DFT results

B2 RuZr by GGA-PBEsol => elastic constant C44 67.85 GPa, Poisson's ratio (Hill average) 0.314, longitudinal speed of sound in a polycrystal 5.732 km/s, transverse speed of sound in a polycrystal 2.987 km/s, elastic Debye temperature 388.4 K
tetragonal La-Ag-Ca-Cd compound La<sub>2</sub>Ag<sub>4</sub>CaCd [P4/mmm, No. 123] by MACE-MPA-0 (machine-learned potential) => elastic constant C44 12.10 GPa, Poisson's ratio (Hill average) 0.365, longitudinal speed of sound in a polycrystal 3.099 km/s, transverse speed of sound in a polycrystal 1.429 km/s, elastic Debye temperature 162.4 K
wolfram by GGA-PBEsol => elastic constant C44 152.1 GPa [expt.: C44 = 151.4 GPa (cubic, single crystal, 293 K)]
SnTiS4 [P-3m1] by SevenNet-l3i5+D3(BJ) (machine-learned potential) => elastic constant C44 15.60 GPa, Poisson's ratio (Hill average) 0.254